DFT results

* amorphous SiO2 with 4.1 OH per nm², band of the C-H stretch of CH2 bonded to C and N (the lower in wavenumber of 2 such; one mode per cell) at the reacting site after the step O-H* + Hf(NEtMe)4 → O-Hf(NEtMe)3* + HNEtMe, 1.5 nm² cell: rev-vdW-DF2 (remark: such values missed their lab check in r2SCAN+rVV10; one small patch, and a learned potential made the glass; the product may have lower forms) wave number (harmonic) 2852 cm-1
* bare monoclinic ZrO2(-111), adsorbed product of the step Hf(NMe2)4 → Hf(NMe2)3* + NMe2*, coverage 0.75 per nm²: r²SCAN on r²SCAN+rVV10 geometries (remark: the product may have lower forms) adsorbate-induced vacuum level shift relative to the adsorbate-free surface -0.62 eV
* hydroxyl-terminated monoclinic HfO<sub>2</sub>(-111) with 2.3 terminal and 2.3 bridged OH per nm², band of the antisymmetric C-H stretch of CH3 bonded to N (the lower in wavenumber of 2 such; one mode per cell) at the reacting site after the step O-H* + SiMe2(NMe2)2 → O-SiMe2(NMe2)* + HNMe2, supercell cross-section 1.3 nm²: DFT (PBEsol) (remark: not checked against measurements; the product may have lower forms) infrared intensity I<sub>⊥</sub> (per cell, field perpendicular to the surface plane) 4.2 km/mol
* surface reaction CCHCHC(CH)CHC(ads) + O(ads) → CCHCHC(C)CHC(ads) + OH(ads) on Ru(0001): harmonic transition-state theory on RPBE//rev-vdW-DF2 log₁₀(k<sub>1</sub>/s⁻¹), forward step, per site with θ = 1 for each adsorbed reactant, T = 200 °C -2.5, log₁₀(k<sub>1</sub>/s⁻¹), forward step, per site with θ = 1 for each adsorbed reactant, T = 300 °C 0.3, log₁₀(k<sub>1</sub>/s⁻¹), forward step, per site with θ = 1 for each adsorbed reactant, T = 400 °C 2.2, log₁₀(k_−1/s⁻¹), reverse step, per site with θ = 1 for each reacting adsorbate, T = 300 °C 4.1
* amorphous In-Ga oxide (In:Ga = 1:2), In atom (neighbours O at 2.03, 2.06, 2.08 and 2.14 Å; nearest metal Ga at 3.00 Å; 2.37 Å from the defect) at an O vacancy (charge +1; the missing O was bonded to 1 In and 2 Ga; nearest metals Ga at 1.5 Å, Ga at 1.9 Å, In at 2.4 Å, Ga at 3.5 Å and Ga at 3.5 Å): DFT (r2SCAN) (remark: a learned potential made the glass; this form is never the stable one in HSE06) s-projected atomic spin population (PAW sphere) 0.004 electrons, p-orbital spin population in the atom's PAW sphere 0.006 electrons, spin-up minus spin-down d occupation in the atom's PAW sphere 0.004 electrons
* the aqueous conversion of [MoCl3(OH)2(H2O)]⁻ (octahedral, triplet) to [MoOCl3(H2O)2]⁻ (octahedral, singlet), balanced by liquid water: ωB97M-V/SMD//B3LYP-D4 with 12 explicit outer waters and a learned potential's vibrations (remark: not checked against measurements; unsure by about 10 kJ/mol) standard-state Gibbs free energy change (25 °C) 8.0 kJ mol⁻¹
* isolated neutral H–Ne diatomic system, lowest-energy state found, with respect to the isolated atoms: scalar-relativistic LDA (remark: not checked against measurements) interaction energy at a separation of 0.05 Å 2138.3 eV, interaction energy at a separation of 0.07 Å 1381.7 eV, interaction energy at a separation of 0.1 Å 842.8 eV, interaction energy at a separation of 0.125 Å 603.7 eV, interaction energy at a separation of 0.15 Å 450.0 eV, interaction energy at a separation of 0.2 Å 267.9 eV
* model of the native oxide film on cobalt, wurtzite CoO(0001) with bridging OH at a surface density of 5.7 nm⁻², reaction O-H* + SiMe3(NMe2) → O-SiMe3* + HNMe2 (SiMe3(NMe2) = (dimethylamino)trimethylsilane), cell footprint 1.40 nm², gas pressure set to 10 Pa: transition-state theory on optB88-vdW//r²SCAN+rVV10 (remark: not checked against measurements; this method nearly closes the oxide's gap; with estimated vibrations) Arrhenius activation energy for desorption of the gaseous product at 250 °C 0.36 eV, log10 of the rate coefficient for desorption of the gaseous product in s⁻¹ at 250 °C 12.8
* amorphous indium gallium zinc oxide with an atomic ratio of In:Ga:Zn = 2:3:1, metal with a share of the trapped electrons at an O vacancy (charge 0): LAK on r²SCAN geometries (remark: such values missed their lab check; a learned potential made the glass) site-averaged magnitude of the ⁷¹Ga NMR quadrupolar coupling C_Q (7 such Ga sites) 20.4 MHz, lowest gallium-71 quadrupolar coupling magnitude C_Q across 7 sites where the atom is gallium 4.9 MHz, highest gallium-71 quadrupolar coupling magnitude C_Q across 7 sites where the atom is gallium 40.8 MHz, SD (1σ) of absolute ⁷¹Ga C_Q values (7 Ga sites) 11.6 MHz
* H-loss channel forming CHF<sub>2</sub>CF⁻ in DEA to gaseous CHF<sub>2</sub>CHF, parent molecule: 1,2,2-trifluoroethyl radical: B2GP-PLYP-D3(BJ)//ωB97X-D3(BJ) (remark: not checked against measurements) thermochemical onset at 0 K 2.60 eV
* the gas-phase reaction CoCp2 + SiH(NH2)3 → CoHCp + Si(NH2)3(cyclo[CHCHCHCHCH]), second reactant: a molecular model of a hydride on nitride; surface modeled: silicon nitride: transition-state theory with Eckart tunneling on ωB97M-V//ωB97X-D3(BJ) (remark: not checked against measurements; another of the model's groups binds in the highest saddle, which may lie too low; needs a change of spin, so may be far slower) log10 of the reaction probability per collision (100 °C, quartet path, high-pressure limit) -19.5, log10 of the reaction probability per collision (200 °C, quartet path, high-pressure limit) -16.7, log10 of the reaction probability per collision (300 °C, quartet path, high-pressure limit) -14.9, log10 of the reaction probability per collision (400 °C, quartet path, high-pressure limit) -13.6
* wurtzite Al0.67Sc0.33N with La on 16.7% of the cation sites, (0001) film at +1% biaxial strain, one quasi-random Al24Sc16La8N48 cell: DFT (LDA) (remark: not checked against measurements) longitudinal acoustic velocity along c (open circuit) 7.12 km/s
* clean W(110) vs. a-Si<sub>3</sub>N<sub>4</sub>, σ(NH<sub>2</sub>) = 4.3 nm⁻², σ(NH) = 4.3 nm⁻², initial uptake of HfI4 after the inhibitor aniline (100 Pa; a layer with a one-molecule gap in each cell wherever it stays), precursor supplied at 10 Pa: transition-state theory on optB88-vdW//r²SCAN+rVV10 (no better than guessing on published processes) (remark: r2SCAN+rVV10 missed its lab check on sticking probabilities; first steps on ideal surfaces, not a film's selectivity; one patch of a glass that a learned potential made; the slab has a lower form; this approach missed its lab check on selectivity; uptake on Si3N4 may be too high; uptake on W(110) may be too high) orders of magnitude by which uptake on W(110) is faster than on Si<sub>3</sub>N<sub>4</sub> at 150 °C 0.0, orders of magnitude by which uptake on W(110) is faster than on Si<sub>3</sub>N<sub>4</sub> at 250 °C 0.0, orders of magnitude by which uptake on W(110) is faster than on Si<sub>3</sub>N<sub>4</sub> at 350 °C 0.0
* CoSi in P2<sub>1</sub>3, free-standing (111) nanofilm (thickness 0.76 nm), [1-21] transport at 300 K, 12 atomic planes, top and bottom surfaces differ, upper one terminated by Co and cut 0.71 Å above the nearest underlying Si plane: PBEsol on rescaled r²SCAN geometries (remark: not checked against measurements; functionals differ widely on its moments) ballistic conductance per unit width for a Fermi level shift of -0.2 eV 3.03 G₀/nm, ballistic conductance per unit width for a Fermi level shift of -0.1 eV 2.94 G₀/nm, ballistic conductance per unit width for a Fermi level shift of +0.1 eV 2.38 G₀/nm, ballistic conductance per unit width for a Fermi level shift of +0.2 eV 2.31 G₀/nm
* the gas-phase reaction GaBr3 + H2S → GaBr2(SH) + HBr: r²SCAN-D4//PBE0-D3(BJ) (remark: not checked against measurements; the saddle lies below the separated products; the barrier from the reactants' complex may be much higher) single-step enthalpy barrier at 298 K from separated reactants 6.4 kJ mol⁻¹
* ZrO<sub>2</sub>:Y,Nb (3.12 and 3.12 cat%, respectively) in the monoclinic P21/c phase, σ = 0, single SQS configuration, Zr<sub>30</sub>YNbO<sub>64</sub>: DFT (PBEsol) mean static relative permittivity at constant strain 21.0, lowest principal static dielectric constant at constant strain 17.1, intermediate principal clamped static permittivity ε^S 22.0, largest principal static relative permittivity ε^S 24.0
* H-covered (000-1) surface of the 4H polytype of SiC, with bilayer steps, reaction SiHCl(g) + H* → SiH2Cl* (insertion in a surface bond) at a surface Si atom at a step's edge, periodic surface cell, 2.62 nm²: rev-vdW-DF2//r²SCAN+rVV10 (remark: not checked against measurements) E<sub>ads</sub> of the unreacted molecule (negative = bound) -0.83 eV, ΔE<sub>rxn</sub> from the separated reactants to the product -1.92 eV
* lone Sb atom on a free-standing graphene sheet with a 555777-type double vacancy: RPBE on r²SCAN+rVV10 geometries (remark: the same calculation in r2SCAN+rVV10 missed its lab check) −ΔE<sub>ads</sub> at the most stable site, relative to the free atom 0.26 eV, transition-state energy for penetration relative to the free atom 5.83 eV, energy at the most stable site relative to an adatom on the pristine sheet -0.34 eV, energy relative to an adatom on the pristine sheet at the transition state for passing through 5.75 eV
* Cl on O's site in amorphous In-Ga-Zn oxide (In:Ga:Zn = 5:1:6), at an O site originally bonded to Ga at 1.87 Å, Zn at 2.02 Å, Zn at 2.10 Å, Zn at 2.14 Å, Fermi level at the conduction band minimum, against ½Cl2 and ½O2: DFT (r2SCAN) (remark: a learned potential made the glass; not checked against measurements; one site in one model; may include the glass's own relaxation; in a larger cell the conduction band may take its electrons) formation energy of the defect in the -1 charge state 2.65 eV
* CuPd in Pm-3m, 1/2[11-1](112) slip: PBEsol on r²SCAN geometries (remark: not checked against measurements) γ<sub>us</sub> (normal relaxation only) 534 mJ/m², generalized stacking fault energy (GSFE) at the end of the slip path, relaxed only normal to the fault plane 204 mJ/m²
* a-InZnO (In:Zn = 1:3), O atom (bonded to 4 Zn at 1.90 to 2.06 Å), quenched structure 2, no defects: HSE06 on r²SCAN geometries (remark: such values missed their lab check; a learned potential made the glass) ¹⁷O quadrupole coupling constant (C_Q) 1.58 MHz
* clean p(2×2)-reconstructed Ge(100) surface with asymmetric (buckled) dimers after uptake of 9.4 Br atoms/nm², 1.28 nm^2 surface supercell: r²SCAN+rVV10 (remark: a rebuilt layer, which a real surface needn't reach) ⟨q<sub>Bader</sub>⟩ before modification, lifted surface Ge bonded to 3 added Br 0.10 e, mean Bader charge of lifted surface Ge bonded to 3 Br from the added atoms, after modification 1.17 e
* Si-H scission by H2O (aq., Si(GeH<sub>3</sub>)<sub>3</sub>-H cluster for SiGe), 3 additional explicit water molecules, pure water, associative mechanism: ωB97M-V/C-PCM//B3LYP-D4 (remark: this method missed its lab check; in ωB97M-V/SMD it lies below a neighboring minimum, so is no barrier from that side) free energy of activation from the separated reactants to the first transition state at 25 °C (Si–O bond formation with 2 hydrogen transfers) 121.2 kJ mol⁻¹
* wz-AlN:Zn,Ti with 16.7% Zn and 16.7% Ti as percentages of all cation sites, cell and ions relaxed to zero stress, one Al<sub>32</sub>Zn<sub>8</sub>Ti<sub>8</sub>N<sub>48</sub> SQS cell, single ferroelectric domain: DFT (PBEsol) (remark: not checked against measurements) elastic stiffness constant C<sub>11</sub> 319 GPa, elastic stiffness constant C<sub>12</sub> 140 GPa, elastic stiffness constant C<sub>13</sub> 121 GPa, elastic stiffness constant C<sub>33</sub> 274 GPa, elastic stiffness constant C<sub>44</sub> 88 GPa
* gas-phase reaction Al(CH3CH(CH3)O)(CH3)2 + cyclo[OSiH2OSiH2OSiH2] → Al(OSiH2OSiH2OSiH2CH3)(CH3CH(CH3)O)(CH3), second reactant: a molecular model of a siloxane ring of three Si; surface modeled: silica: transition-state theory with Eckart tunneling on ωB97M-V//ωB97X-D3(BJ) (remark: not checked against measurements) log10 of the reaction efficiency k/k<sub>coll</sub> at 100 °C in the high-pressure limit -11.6, log10 of the reaction efficiency k/k<sub>coll</sub> at 200 °C in the high-pressure limit -10.7, log10 of the reaction efficiency k/k<sub>coll</sub> at 300 °C in the high-pressure limit -10.1, log10 of the reaction efficiency k/k<sub>coll</sub> at 400 °C in the high-pressure limit -9.6
* wurtzite AlN with Sc on 25% of the cation sites, with the dopants filling adjacent basal planes in turn, stress-free, Al36Sc12N48 cell, uniform polarization reversal through the layered hexagonal structure: r²SCAN+rVV10 (remark: this method missed its lab check; real films switch at far lower fields) intrinsic coercive field from max. dE/dP along the path, forward switching 24.1 MV/cm, intrinsic coercive field from the maximum slope of the switching path, backward 24.1 MV/cm
* amorphous InGaZnO4 of low density (4.75 g/cm³), O atom (bonded to 1 In, 1 Ga and 1 Zn; 2.79 Å from the defect) at an O vacancy holding one H (charge +1; as H on metal; the missing O was bonded to 2 In and 1 Ga; nearest metals Ga at 1.8 Å, In at 2.3 Å, In at 2.7 Å, Zn at 3.2 Å and In at 3.5 Å): LAK on r²SCAN geometries (remark: such values missed their lab check; a learned potential made the glass) ¹⁷O quadrupole coupling constant (C_Q) 5.19 MHz
* MgIr<sub>2</sub> in P6<sub>3</sub>/mmc, r2SCAN lattice parameters and atomic positions: DFT (r2SCAN) ρ₀λ product along a (constant mean free path approximation) 10.7 ×10⁻¹⁶ Ω m², ρλ along the c axis at constant λ 11.4 ×10⁻¹⁶ Ω m², resistivity-mean free path product ρλ in the constant-λ approximation (from the orientationally averaged conductivity) 10.9 ×10⁻¹⁶ Ω m²
* an extra Au atom in amorphous W2C, relaxed from the largest voids, mean over sites: DFT (r2SCAN) (remark: a learned potential made the glass) Bader charge of Au at its equilibrium site -0.78 e, Bader volume of Au at rest 17.4 Å^3, local moment on the Au atom at its resting site 0.0 Bohr magnetons, nearest-neighbor distance of Au in the relaxed structure 2.33 Å
* H2O adsorbed on bare Ta(110), coverage 0.81 per nm², intact: r²SCAN+rVV10 (remark: at best metastable, as a reacted form is lower in r2SCAN+rVV10) surface deformation energy 0.09 eV, molecular deformation energy on adsorption 0.05 eV, interaction energy between the deformed adsorbate and the deformed surface -1.02 eV, dispersion component of the adsorption energy from the nonlocal correlation functional -0.16 eV, ΔZPE_ads 0.07 eV, highest harmonic wavenumber of the adsorbate 3660 cm-1
* ZnO in P6<sub>3</sub>mc, S solute atom at an O lattice site near the I2 SF on (0001), in the q = 0 charge state: PBEsol on r²SCAN geometries (remark: not checked against measurements) ΔE<sub>seg</sub> (site adjacent to the fault plane, nearest position, negative = segregation favored) -0.075 eV
* GeI<sub>2</sub> + F⁺ + 2e⁻ channel in the electron ionization of gas-phase GeFI<sub>2</sub>: PBE0-D3(BJ)//ωB97X-D3(BJ) (remark: not checked against measurements) thermochemical onset at 0 K 20.83 eV